Calculated properties

Crystal & Space group & Case & Theory & Remark & Result \\
\hline
amorphous Al2SiO5 & - & reaction Al-O + HF → Al-F + H-O of one molecule with one Al-O bond, at one 1.8 Å bond picked as typical, with the attacked Al bonded to 4 O, and the leaving O to 1 Si and 2 Al at angles of 92° and 138° to the bond & rev-vdW-DF2 on r2SCAN+rVV10 geometries & the same calculation in r2SCAN+rVV10 missed its lab check on reaction energies; a learned potential made the glass; the search is unsure in glasses with a metal & reaction energy ΔE referenced to the isolated molecule and the bare glass, negative if favorable 0.16 eV \\
aqueous-phase silicon–nitrogen bond scission by HF in silicon oxynitride modeled as the Si(NHSiH$_{3}$)(OSiH$_{3}$)(OH)-NHSiH$_{3}$ cluster & - & 3 further explicit waters, etchant at 1 mol/L, associative path & B3LYP-D4/C-PCM & this method missed its lab check; ωB97M-V's Si-N barriers are far below those from measured etch rates & increase in Gibbs energy at 25 °C across the pair of points setting the barrier in ωB97M-V 50.7 kJ mol⁻¹ \\
clean Si(001)-(2×1) surface & - & band of the rock of SiH2 bonded to Cl and Si (mixed with the motion of the slab's own bonds; one mode per cell) at the reacting site after the step SiH3Cl(g) → SiH2Cl* + H* (at the two atoms of one dimer (bare Si and bare Si)), 2.4 nm² cell & r2SCAN+rVV10 & not checked against measurements; this method's intensities are noisy on Si and Ge, and weak ones by twofold or more; the product may have lower forms & per-cell infrared absorption intensity for light polarized normal to the surface 1.7 km/mol \\
C1 Si1 & P6$_{3}$mc & single-layer Shockley stacking fault, (2,4) in Zhdanov's notation, in the (0001) plane, 6H polytype, Zhdanov numbers counted towards the Si face & HSE06 on r2SCAN geometries & - & planar fault energy 2.0 mJ/m² \\
bare (111) face of copper & - & reaction RuO4 → RuO3* + O* at a full inhibitor layer of acetic acid (bound by AcOH → C2H3O2* + ½ H2; 6.7 per nm²), less one molecule per cell,, 1.48 nm² cell, gas at 10 Pa & transition-state theory on r2SCAN+rVV10 & not checked against measurements; the inhibitors move aside, over an unknown barrier; the product can fall back, so it assumes a further step that takes 1 s; with estimated vibrations & log10 of the net rate per site in s⁻¹ at 150 °C, ignoring competing reactions -7.1; log10 of the net rate per site in s⁻¹ at 250 °C, ignoring competing reactions -5.6; log10 of the net rate per site in s⁻¹ at 350 °C, ignoring competing reactions -4.6 \\
CH$_{2}$NH$_{2}$(ads) → CH$_{2}$NH(ads) + H(ads) on the Mo(111) surface & - & - & optB88-vdW//rev-vdW-DF2 & not checked against measurements & ΔE of reaction with adsorbates at infinite separation -0.59 eV \\
clean (110) surface of molybdenum in comparison with amorphous SiO$_{2}$ bearing 4.1 OH per square nanometer & - & initial uptake of MoOF4 after the inhibitor acetylacetone (enol) (100 Pa; a layer with a one-molecule gap in each cell wherever it stays), precursor at 10 Pa & transition-state theory on rev-vdW-DF2//r2SCAN+rVV10 (no better than guessing on published processes) & this method missed its lab check on sticking probabilities; first steps on ideal surfaces, not a film's selectivity; one patch of a glass that a learned potential made; the limits are for a further step that takes 1 s or no time; the slab has a lower form; this approach missed its lab check on selectivity; uptake on Mo(110) may be too high & lower limit of the common logarithm of the Mo(110)-to-SiO$_{2}$ uptake-rate ratio at 550 °C 0.5; upper limit of the common logarithm of the uptake rate on Mo(110) divided by that on SiO$_{2}$, 550 °C 2.1 \\
monoclinic HfO$_{2}$ & - & aluminum–nitrogen defect pair ($\mathrm{Al_{Hf}}$–$\mathrm{N_{O}}$), charge +1, spin 1/2, on the O site with 3 Hf at a mean 2.08 Å, about C1 symmetry, nucleus: O with 1 N at 1.37 Å and 2 Hf at 2.06 to 2.18 Å, 1.37 Å from the atom with the most spin & PBEsol on HSE06 geometries & this charge is never the stable one & a$_{iso}$(¹⁷O) -7.17 MHz; ¹⁷O dipolar hyperfine coupling T (A∥ = a$_{iso}$ + 2T) -31.0 MHz; ¹⁷O quadrupole coupling constant -9.99 MHz; Voronoi spin population of the atom 0.182 electrons \\